formula & symmetry & case & method & remark & result \\
\hline
Sr$_4$Zn intermetallic & I4/m, no. 87 & - & PBEsol & - & mean density of states in a window of roughly ±0.2 eV centred on E$_F$ 1.218 states/eV per atom \\
PtSbAs & P2$_1$/c, no. 14 & - & SevenNet-l3i5 (machine-learned potential) & without LO-TO splitting & highest Γ-point phonon frequency 216 cm^-1 \\
rubidium lead telluride Rb$_2$PbTe$_2$ & Ibam, no. 72 & neutral $\mathrm{v_{Rb}}$, 30-atom cell, from the pure elements & SCAN+rVV10 & doubtful: it includes the strain energy of another functional's geometry & energy of formation 2.47 eV \\
barium zinc nickel oxide Ba$_3$Zn$_2$NiO$_6$ & C2, no. 5 & - & LDA & - & maximum local spin moment 1.383 μ_B \\
Ti$_2$Co$_3$Sn$_2$ intermetallic & R3m, no. 160 & $\mathrm{Cu_{Co}}$ (site 3 of 3), 1 in 12 & PBEsol & - & mean density of states in a window of roughly ±0.4 eV centred on E$_F$ 0.599 states/eV per atom; spin polarization P close to the Fermi level 19.59 %; cell spin magnetic moment 2.099 μ_B; maximum local spin moment 0.512 μ_B \\
rhombohedral NiLaO$_3$ & - & $\mathrm{Na_{La}}$, 1 in 8 & LDA & doubtful & mean density of states in a window of roughly ±0.4 eV centred on E$_F$ 0.543 states/eV per atom; cell spin magnetic moment 0.000 μ_B; maximum local spin moment 0.000 μ_B \\
half-Heusler BiPdDy & - & - & r2SCAN & - & mean density of states in a window of roughly ±0.4 eV centred on E$_F$ 1.478 states/eV per atom; spin polarization P close to the Fermi level -89.07 %; maximum local spin moment 4.816 μ_B \\
niobium chromium sulfide NbCrS$_5$ & P2$_1$/m, no. 11 & nanosheet, 1 layer & PBEsol & - & mean density of states in a window of roughly ±0.2 eV centred on E$_F$ 0.328 states/eV per atom; spin polarization P close to the Fermi level 66.39 %; maximum local spin moment 2.873 μ_B \\
Al$_2$GaInB$_2$P$_6$ & P1, no. 1 & - & PET-OMat-S (machine-learned potential) & - & Hill shear modulus 56.50 GPa; Hill-averaged Young's modulus 140.7 GPa; ω$_{max}$(Γ) of the simulation cell 693.3 cm^-1; energy of mixing ΔE$_{mix}$ (reference states: InAlBP$_3$ and GaAlBP$_3$, both in space group Cm) 7.230 meV/atom; ν (Hill average) 0.245; empirical-model Hv 8.532 GPa \\
strontium zirconium oxide Sr$_2$Zr$_3$O$_8$ & C2/m, no. 12 & $\mathrm{H_{O}}$ (site 1 of 3), 1 in 16 & vdW-DF2 & doubtful: it includes the strain energy of another functional's geometry & substitutional energy 6.09 eV \\
tungsten boride W$_2$B$_3$ & Imm2, no. 44 & - & HISS & - & mean density of states in a window of roughly ±0.2 eV centred on E$_F$ 0.205 states/eV per atom \\
CaLaPd$_4$Ga$_2$ intermetallic & - & film, in (11-20) orientation,, about 9 Å thick & v2-sregTM & - & mean density of states in a window of roughly ±0.2 eV centred on E$_F$ 0.568 states/eV per atom \\
barium lutetium indium selenide Ba$_2$LuInSe$_5$ & P2$_1$, no. 4 & neutral $\mathrm{In_{Lu}}$, 36-atom cell, from the pure elements & N12 & doubtful: it includes the strain energy of another functional's geometry & energy of formation 3.38 eV \\
TaNb$_2$Rh$_3$ intermetallic & P4/mmm, no. 123 & neutral $\mathrm{v_{Ta}}$, 24-atom cell, from the pure elements & SCAN+rVV10 & doubtful: it includes the strain energy of another functional's geometry & energy of formation 2.34 eV \\
Sc2Zr3C4 & C2/m & Nb substituting for Zr (6-fold site), 1 in 9 & PBEsol & - & mean density of states in a window of roughly ±0.4 eV centred on E$_F$ 0.374 states/eV per atom \\
RuNi3Al4 & P4/mmm & (110) surface, 4.2 Å film & HSE06 & - & WF 4.81 eV \\
indium telluride In$_2$Te$_3$ & P1, no. 1 & nanosheet, 1 layer & rVV10 & - & VBM depth below vacuum 5.14 eV \\
cadmium tin arsenide CdSnAs$_2$ & P-4m2, no. 115 & neutral $\mathrm{As_{Sn}}$, 32-atom cell, from the pure elements & rSCAN & doubtful: it includes the strain energy of another functional's geometry & energy of formation 1.11 eV \\
Al$_6$AuCuLa$_6$Si$_4$ & P-62m, no. 189 & - & PET-OMat-S (machine-learned potential) & - & elastic-constant Debye temperature T$_D$ 301.8 K \\
Ta2NbVN4 & P-6m2 & (11-20) surface, 4.3 Å film & PBEsol+DMFT & - & max. long-lived d moment (PM state) 0.446 μ_B; max. d-shell μ$_{inst}$ 1.821 μ_B; quasiparticle mass enhancement 1.210 \\
Ti3In2 & - & (10-11) film, about 8 Å thick ({411} on the underlying cubic axes) & HSE06 & - & calculated band gap 0.00 eV \\
hafnium titanium selenide Hf$_3$TiSe$_8$ & R-3m, no. 166 & nanosheet, 1 layer & HSEsol & - & VBM depth below vacuum 5.95 eV \\
ScPd$_3$Au$_3$ intermetallic & R-3, no. 148 & - & HSE06 & doubtful: it includes the strain energy of another functional's geometry & ΔE$_f$ -0.57 eV atom⁻¹ \\
Pt$_2$Ag$_3$ intermetallic & P2/m, no. 10 & neutral $\mathrm{C_{i}}$, 40-atom cell & SOGGA & - & mean density of states in a window of roughly ±0.4 eV centred on E$_F$ 0.448 states/eV per atom \\
CsRbHgSn intermetallic & Amm2, no. 38 & neutral $\mathrm{Hg_{i}}$, 32-atom cell & r2SCAN & - & largest atomic shift in the host crystal 1.445 Å \\
delafossite CoPtO$_2$ & - & $\mathrm{Nb_{Pt}}$, 1 in 7 & r2SCAN & - & mean density of states in a window of roughly ±0.4 eV centred on E$_F$ 0.419 states/eV per atom \\
SrCa$_2$YPd intermetallic & P4/mmm, no. 123 & neutral $\mathrm{v_{Ca}}$ (site 2 of 2), 30-atom cell & HSE06 & - & mean density of states in a window of roughly ±0.4 eV centred on E$_F$ 0.758 states/eV per atom \\
Ba2La2ZnW2O12 & R-3 & Nb substituting for W, 1 in 4 & PBEsol & - & substitutional energy 0.64 eV \\
lead tin telluride PbSnTe$_2$ & P2$_1$/m, no. 11 & - & GW (G0W0@r²SCAN) & - & calculated band gap 0.51 eV \\
PbCs$_2$Cl$_2$At$_2$ & I4/mmm, no. 139 & (100) facet, 5.7 Å film & HSEsol & - & calculated band gap 3.66 eV \\
GaTa$_2$C MAX phase & P6$_3$/mmc, no. 194 & $\mathrm{Re_{Ta}}$, 1 in 16 & r²SCAN+SOC & - & mean density of states in a window of roughly ±0.4 eV centred on E$_F$ 0.356 states/eV per atom \\
MoTaCN & P-3m1, no. 164 & $\mathrm{B_{C}}$, 1 in 8 & r2SCAN & - & a 2.943 Å; unit-cell parameter c 11.55 Å; average distance from the impurity site to the 6 nearest atoms 2.253 Å; per-atom volume change ΔV/V$_0$ 0.666 % \\